r²SCAN+rVV10 gives orthorhombic KO(111) covered by hexagonal LiPd(10$\bar{1}$1) (remark: this method failed a lab check: work of separation) a work of separation of 0.627 J/m². r²SCAN+rVV10 gives orthorhombic Bi$_2$GeO$_5$(100) covered by cubic Ni$_3$Ge(100) (remark: this method failed a lab check: work of separation) a work of separation of 2.18 J/m². r²SCAN+rVV10 predicts that Fd-3m YPt2(111) on P63/mmc InSe(0001) has a shortest distance across of 2.43 Å and an interface dipole of -1.48 eV. r²SCAN+rVV10 gives rhombohedral La$_2$GeI$_2$(0001) covered by α-Ta(110) (remark: this method failed a lab check: work of separation) a work of separation of 0.478 J/m². r²SCAN+rVV10 gives rhombohedral InGaZnO$_4$(11$\bar{2}$0) covered by CaF2-type NiSi$_2$(111) a shortest distance across of 1.68 Å and an interface dipole of 0.569 eV. r²SCAN+rVV10 with HSE06 band edges predicts that Fm-3m K2SnCl6(110) on Fd-3m Si(100), fit 3 has a valence offset (film less substrate) of -3.57 eV and a conduction offset (film less substrate) of -0.994 eV. r²SCAN+rVV10 predicts that rhombohedral RbLaO$_2$(10$\bar{1}$4) covered by hexagonal Si$_3$N$_4$(10$\bar{1}$0), fit 2 has a work of separation of 2.71 J/m², a shortest distance across of 1.64 Å and an interface dipole of 3.31 eV. HSE06 + spin-orbit coupling gives the Zn$_{0.75}$Cd$_{0.25}$S$_{0.8125}$Te$_{0.1875}$/Zn$_{0.625}$Cd$_{0.375}$S$_{0.4375}$Se$_{0.375}$Te$_{0.1875}$ heterojunction, (001) orientation, at the in-plane lattice constant of GaAs an electron barrier from the first layer into the second of -0.130 eV, a hole barrier from the first layer into the second of -0.308 eV, a theoretical first layer's gap of 2.12 eV and a theoretical second layer's gap of 1.68 eV. r²SCAN+rVV10 predicts that a vertical In2Se3-tet/MgPSe$_3$ heterostructure of monolayers has a binding energy of 11.8 meV/Å², a spacing of 3.61 Å and an interface dipole of 0.0291 eV. r²SCAN+rVV10 with HSE06 band edges predicts that Au(001) on WO3(010) (monoclinic tungsten trioxide structure) has an electron barrier of 0.241 eV. r²SCAN+rVV10 with HSE06 band edges gives a palmierite-type Ba$_3$P$_2$O$_8$(0001)/tetragonal SnO$_2$(101) heterostructure a valence offset (film less substrate) of 2.13 eV and a conduction offset (film less substrate) of 6.34 eV. r²SCAN+rVV10 with HSE06 band edges gives a hexagonal CuAlO$_2$(10$\bar{1}$0)/tetragonal Ba$_2$CaWO$_6$(001) heterostructure a valence offset (film less substrate) of 2.12 eV and a conduction offset (film less substrate) of 1.38 eV.